First-principles data

crystal & space group & case & functional & remark & result \\
\hline
Pd8Au2Te & C2/m & - & DFT (r2SCAN) & - & min. internuclear distance 2.726 Å \\
Cu$_{6}$Ag & Immm, No. 71 & (010)-oriented surface, 5.2 Å film & DFT (r2SCAN) & - & mean nearest-neighbour distance 2.495 Å; extent of the slab's atomic coordinates along the surface normal 3.723 Å; min. internuclear distance 2.464 Å \\
Zn$_{2}$Au$_{2}$LaLi & C2/m, No. 12 & - & hybrid DFT (HSE06) & - & V/N 20.1 A^3/atom \\
Zr6RuTe2 & P31m & P substituting for Te, 1 in 6 & r2SCAN+SOC & - & density of states within about 0.4 eV of the Fermi energy 0.730 states/eV per atom \\
Ti$_{5}$N$_{2}$ & P$\bar{1}$, No. 2 & neutral titanium vacancy (site 2 of 3), 28-atom cell & DFT (PBEsol) & - & density of states within about 0.4 eV of the Fermi energy 0.777 states/eV per atom \\
kesterite ZnAg$_{2}$GeSe$_{4}$ & - & boron substituting for germanium, 1 in 5 & hybrid DFT (HSE06) & doubtful: it includes the strain energy of another functional's geometry & ΔE$_{sub}$ 1.74 eV \\
Ga8Al3 & C2/m & (100) surface, 4.3 Å film & r2SCAN+SOC & doubtful: it includes the strain energy of another functional's geometry & γ$_{surf}$ 0.67 J/m2 \\
NbSi & P2$_{1}$3, No. 198 & - & DFT (r2SCAN) & - & density of states within about 0.2 eV of the Fermi energy 0.450 states/eV per atom \\
ReMo$_{3}$S$_{7}$Te & Pm, No. 6 & - & hybrid DFT (HSE06) & doubtful: the cells may be in different spin or electronic states, so their differences needn't come from the stated change & density of states within about 0.4 eV of the Fermi energy 0.081 states/eV per atom; spin polarization near the Fermi level 38.53 %; largest single-site spin moment (m$_{max}$) 0.588 μB \\
Hf3PtSe8 & C2/m & sheet, 2 layers & HSE06+D3 & - & valence band maximum below the vacuum level 5.79 eV \\
AgAu3Al4S2Te6 & P1 & - & DFT (PBEsol) & doubtful: the cell and its end members may not have kept one structure & Ag$_{2}$Al$_{2}$STe$_{3}$–Au$_{2}$Al$_{2}$STe$_{3}$ mixing energy (P1 endmembers as reference) 9.249 meV/atom \\
ZrCuSiAs-type LaZnAsO & P4/nmm & Cu substituting for Zn, 1 in 8 & PET-OMat-S (machine-learned potential) & - & ΔE$_{sub}$ 0.37 eV \\